DFT results

Mn(NO3)2 (manganese nitrate) (Pa-3); r2SCAN+U; magnetic moment per atom 0.00 μB/atom
Fe2 H3 K1 Mo2 O10 (C2/m); r2SCAN+U; magnetic moment per atom 0.00 μB/atom